Simulation summary

rhombohedral MgNi₄O₈ (#166) (temperature: 300, mass of: Mg, mass: 58.7) was studied in Boltzmann equation in the hybrid HSE06, with Mg's mass set to 58.7, where its phonon ⟨Γ/ω⟩ at 300 K (HSE06, BTE, modified mass for one element) equals 0.80 %, its proportion of lattice thermal conductivity due to interband phonon tunnelling at 300 K (Boltzmann transport, HSE06, modified mass for one element) equals 1.56 %, its four-phonon scattering fraction for heat-carrying phonons at 300 K (BTE, HSE06, one element's mass changed) equals 3.8 % and its MFP above which phonons carry half of the heat at 300 K (HSE06 Boltzmann transport, mass of one element altered) equals 67.9 nm.
Within HSE06, orthorhombic SrCaSn (#62) is found to have a theoretical smallest valence-to-conduction band separation at the same k-point of 0.67 eV.